Simulation summary

Cl diffusion along the Σ13 (431)[-111] symmetric tilt grain boundary in fcc Cu / r²SCAN (remark: this method missed its lab check) / migration energy of the Cl–vacancy pair on Cu sites along [-111] 1.24 eV / migration energy of the Cl–vacancy pair on Cu sites along [2-57] 1.24 eV / E_m of the Cl interstitial/interstitialcy along [2-57] 1.62 eV
Cl diffusion along the coincidence interface of Cu(111) with C-terminated 3C-SiC(-1-1-1), matched at 13:9 surface cells, rotated by 13.9°, SiC strained by -1.4% and -1.4% / RPBE (remark: the same calculation in r2SCAN missed its lab check; an idealized interface) / migration energy of the Cl–vacancy pair on Cu sites along [-101] 1.49 eV / migration energy of the Cl–vacancy pair on Cu sites along [1-21] 1.49 eV
Cl diffusion along the coincidence interface of Cu(111) with Ta-terminated rock-salt TaN(111), commensurate 13:9 interface supercell, rotated 13.9°, TaN strained -2.3%/-2.3% / GGA-PBEsol (remark: the same calculation in r2SCAN missed its lab check; an idealized interface) / migration energy of the Cl–vacancy pair on Cu sites along [-101] 2.06 eV / migration energy of the Cl–vacancy pair on Cu sites along [1-21] 2.06 eV